| formula | case | functional | remark | result |
|---|---|---|---|---|
| CHCC_ad → CHC_ad + C_ad step on the Si-terminated PtSi(011) slab (bulk cell with b < a < c) | - | harmonic transition-state theory on rev-vdW-DF2 | this method missed its lab check on barriers; the surface itself rearranges | log10 of the forward rate constant in s⁻¹ (200 °C) -13.4; log10 of the forward rate constant in s⁻¹ (300 °C) -8.9; log10 of the forward rate constant in s⁻¹ (400 °C) -5.7; log10 of the backward rate constant in s⁻¹ (300 °C, per site at unit coverages) 2.1 |
| surface reaction CCH2CH2C(ads) + O(ads) → CCH2CHC(ads) + OH(ads) on Ir(111) | - | harmonic transition-state theory on RPBE//rev-vdW-DF2 | - | log10 of the forward rate constant in s⁻¹ (200 °C, per site at unit coverages) -4.9; log10 of the forward rate constant in s⁻¹ (300 °C, per site at unit coverages) -1.8; log10 of the forward rate constant in s⁻¹ (400 °C, per site at unit coverages) 0.4; log10 of the backward rate constant in s⁻¹ (300 °C, per site at unit coverages) 3.6 |
| elementary step cyclo[C(CH2CH3)(SiCl)CHCHCHCH]* → C5H4Et* + SiCl* on the silicon-terminated CoSi2(111) surface | - | harmonic transition-state theory on optB88-vdW//rev-vdW-DF2 | the same calculation in rev-vdW-DF2 missed its lab check on barriers | log10 of the forward rate constant in s⁻¹ (200 °C) 5.0; log10 of the forward rate constant in s⁻¹ (300 °C) 6.7; log10 of the forward rate constant in s⁻¹ (400 °C) 7.9; log10 of the backward rate constant in s⁻¹ (300 °C, per site at unit coverages) 5.9 |
| bond scission HCOOH(a) → CHOH(a) + O(a) on Ru(0001) with an ethylbenzene adlayer of 1.3 molecules/nm² | 1.59 nm² cell, PhEt: ethylbenzene | harmonic transition-state theory on rev-vdW-DF2 | this method missed its lab check on clean surfaces' barriers | log10 of the forward rate constant in s⁻¹ (200 °C) 6.9; log10 of the forward rate constant in s⁻¹ (300 °C) 7.8; log10 of the forward rate constant in s⁻¹ (400 °C) 8.4 |
| Br atom transfer from adsorbed SiBr2I2 to the Si-terminated TaSi2(10-12) surface, leaving SiBrI2* | - | harmonic transition-state theory on rev-vdW-DF2 | this method missed its lab check on barriers; the path may rise further; only an estimate, as no saddle converged; further bonds break past the saddle | log10 of the forward rate constant in s⁻¹ (200 °C) 10.4; log10 of the forward rate constant in s⁻¹ (300 °C) 10.8; log10 of the forward rate constant in s⁻¹ (400 °C) 11.1; log10 of the backward rate constant in s⁻¹ (300 °C, per site at unit coverages) -2.8; log10 of the reaction probability per collision from the gas (300 °C) -1.3 |
| the reaction Rh(EtCp)* → Rh* + (EtCp)* on Rh(111) | - | harmonic transition-state theory on rev-vdW-DF2 | this method missed its lab check on barriers; DFT didn't follow the whole path | log10 of the forward rate constant in s⁻¹ (200 °C) 2.8; log10 of the forward rate constant in s⁻¹ (300 °C) 4.5; log10 of the forward rate constant in s⁻¹ (400 °C) 5.6; log10 of the backward rate constant in s⁻¹ (300 °C, per site at unit coverages) 6.3 |
| reaction SiHOH* → SiOH* + H* on Ru/Si-terminated CsCl-type RuSi(110) | - | harmonic transition-state theory on optB88-vdW//rev-vdW-DF2 | the same calculation in rev-vdW-DF2 missed its lab check on barriers | log10 of the forward rate constant in s⁻¹ (200 °C) 7.2; log10 of the forward rate constant in s⁻¹ (300 °C) 8.2; log10 of the forward rate constant in s⁻¹ (400 °C) 9.0; log10 of the backward rate constant in s⁻¹ (300 °C, per site at unit coverages) 7.0 |
| surface reaction CHCHCHCC(ad) → CHCHCH(ad) + C2(ad) on Si-terminated MoSi2(10-11) (hexagonal phase) | - | harmonic transition-state theory on RPBE//rev-vdW-DF2 | - | log10 of the forward rate constant in s⁻¹ (200 °C) -10.9; log10 of the forward rate constant in s⁻¹ (300 °C) -6.7; log10 of the forward rate constant in s⁻¹ (400 °C) -3.7; log10 of the backward rate constant in s⁻¹ (300 °C, per site at unit coverages) -0.5 |
| reaction Mo(CH2CHCH2)Cp(CO)2* → Mo(CH2CHCH)Cp(CO)2* + H* on Mo(110) | - | harmonic transition-state theory on RPBE//rev-vdW-DF2 | it probably has a faster way to split | log10 of the forward rate constant in s⁻¹ (200 °C) 5.7; log10 of the forward rate constant in s⁻¹ (300 °C) 7.2; log10 of the forward rate constant in s⁻¹ (400 °C) 8.2; log10 of the backward rate constant in s⁻¹ (300 °C, per site at unit coverages) -4.0; log10 of the reaction probability per collision from the gas (300 °C) 0.0 |
| reaction Ti(N(CH3)2)3(NH2)(Cp)* → Ti(HN(CH3)2)(N(CH3)2)2Cp(NH)* on N/Ti-terminated TiN(100) | - | harmonic transition-state theory on RPBE//rev-vdW-DF2 | further bonds break past the saddle | log10 of the forward rate constant in s⁻¹ (200 °C) 13.0; log10 of the forward rate constant in s⁻¹ (300 °C) 13.1; log10 of the forward rate constant in s⁻¹ (400 °C) 13.1; log10 of the backward rate constant in s⁻¹ (300 °C) 5.1 |
| CHCHCHCHCH* → CHCHCCHCH* + H* on Ni(111) | - | harmonic transition-state theory on optB88-vdW//rev-vdW-DF2 | the same calculation in rev-vdW-DF2 missed its lab check on barriers | log10 of the forward rate constant in s⁻¹ (200 °C) 10.2; log10 of the forward rate constant in s⁻¹ (300 °C) 10.7; log10 of the forward rate constant in s⁻¹ (400 °C) 11.1; log10 of the backward rate constant in s⁻¹ (300 °C, per site at unit coverages) 8.1 |
| reaction Ni(tmeda)* → Ni(CH3N(CH3)CH2CHN(CH3)CH3)* + H* on Ni-terminated δ-Ni2Si(100) (axes b < a < c) | tmeda: tetramethylethylenediamine | harmonic transition-state theory on r2SCAN+rVV10//rev-vdW-DF2 | the same calculation in rev-vdW-DF2 missed its lab check on barriers; the barrier may be too low, as DFT didn't follow the whole path | log10 of the forward rate constant in s⁻¹ (200 °C) 2.8; log10 of the forward rate constant in s⁻¹ (300 °C) 4.6; log10 of the forward rate constant in s⁻¹ (400 °C) 5.9; log10 of the backward rate constant in s⁻¹ (300 °C, per site at unit coverages) 5.7 |
| reaction Al(CH3CH(CH2)CH3)(iPr-amd)* → Al(CH3CH(CH2)CH3)* + iPr-amd* on Al/Co-terminated CoAl(110) | iPr-amd: N,N'-diisopropylacetamidinate | harmonic transition-state theory on optB88-vdW//rev-vdW-DF2 | the same calculation in rev-vdW-DF2 missed its lab check on barriers | log10 of the forward rate constant in s⁻¹ (200 °C) 6.1; log10 of the forward rate constant in s⁻¹ (300 °C) 7.3; log10 of the forward rate constant in s⁻¹ (400 °C) 8.1; log10 of the backward rate constant in s⁻¹ (300 °C, per site at unit coverages) 9.4 |
| the reaction SiF2I* → SiFI* + F* on Si-terminated C49-TiSi2(021) (axes a < c < b) | - | harmonic transition-state theory on RPBE//rev-vdW-DF2 | a pose with a barely broken bond is lower | log10 of the forward rate constant in s⁻¹ (200 °C) 5.1; log10 of the forward rate constant in s⁻¹ (300 °C) 6.4; log10 of the forward rate constant in s⁻¹ (400 °C) 7.4 |
| Cl atom transfer from adsorbed Ta(CH3)3Cl to the Al-terminated Al3Ta(110) surface, leaving Ta(CH3)3* | - | harmonic transition-state theory on r2SCAN+rVV10//rev-vdW-DF2 | the same calculation in rev-vdW-DF2 missed its lab check on barriers | log10 of the forward rate constant in s⁻¹ (200 °C) 7.4; log10 of the forward rate constant in s⁻¹ (300 °C) 8.4; log10 of the forward rate constant in s⁻¹ (400 °C) 9.1; log10 of the backward rate constant in s⁻¹ (300 °C, per site at unit coverages) 10.7 |
| decomposition of CH2C(CH)N* into CH2CCH* and N* over Ni/Si-terminated NiSi(010) (lattice constants ordered b < a < c) | - | harmonic transition-state theory on optB88-vdW//rev-vdW-DF2 | the same calculation in rev-vdW-DF2 missed its lab check on barriers | log10 of the forward rate constant in s⁻¹ (200 °C) -0.1; log10 of the forward rate constant in s⁻¹ (300 °C) 2.3; log10 of the forward rate constant in s⁻¹ (400 °C) 4.0; log10 of the backward rate constant in s⁻¹ (300 °C, per site at unit coverages) -5.9 |